First-principles data

Zn in place of one Pd atom in the top plane of the Pd(100) surface; r²SCAN+rVV10 on rescaled rev-vdW-DF2 geometries (remark: the same calculation in rev-vdW-DF2 missed its lab check on pure metals); substitution energy of Zn for Pd relative to bulk Zn and bulk Pd -1.42 eV; energy of the impurity at this site relative to the same kind of site 3.9 Å deep (negative means more stable here) 0.16 eV
In-Zn-O in the amorphous phase (In:Zn at. ratio 1:1), In atom (bonded to 6 O at 2.06 to 2.34 Å), defect-free, quenched sample 3; LAK on r²SCAN geometries (remark: such values missed their lab check, which had only other elements; a learned potential made the glass); quadrupole coupling constant C_Q of ¹¹⁵In -268 MHz